Calculated properties

Pd₂Cu₂Ag₃ (Cm), +3% biaxial strain parallel to (010), zero out-of-plane strain by DFT (PBEsol) → density of states within about 0.2 eV of the Fermi level 0.314 states/eV per atom, energy relative to the unstrained cell 22.59 meV/atom, mean in-plane stress, positive in tension 7.742 GPa
V2ReS4Se2 (P3m1), on the lattice of Ta2ReS4Se2 by HSE06+D3(BJ) → density of states within about 0.2 eV of the Fermi level 0.254 states/eV per atom, spin polarisation near the Fermi level 97.82 %, largest spin moment on one atom 1.353 μB
Nb₆WSi (Pm-3) by DFT (r2SCAN) → density of states within about 0.2 eV of the Fermi level 0.668 states/eV per atom, shear modulus (Hill average) 80.18 GPa, Young's modulus (Hill average) 211.8 GPa, elastic constant C11 329.7 GPa, elastic constant C12 130.1 GPa, elastic constant C44 69.22 GPa
ScCuO₃ (R-3c) by hybrid DFT (HSE06) → density of states within about 0.2 eV of the Fermi level 0.161 states/eV per atom
Ti6IrS2 (P-62m) by rMS-RPBEl → density of states within about 0.2 eV of the Fermi level 0.548 states/eV per atom
anti-ThCr2Si2-type Dy₂BiO₂, P = 2.5 GPa by DFT (PBEsol) → density of states within about 0.2 eV of the Fermi level 2.845 states/eV per atom, spin polarisation near the Fermi level -95.81 %, largest spin moment on one atom 4.750 μB
Ru₇Al₃ (C2/m), keeping the Ru₇Ga₃ lattice by hybrid DFT (HSE06) → density of states within about 0.2 eV of the Fermi level 0.355 states/eV per atom
IrRh₆Cd (P4/mmm) by DFT (PBEsol) (remark: doubtful: the average over energy may be far from the value at the Fermi level itself, and can even change the other way) → density of states within about 0.2 eV of the Fermi level 1.058 states/eV per atom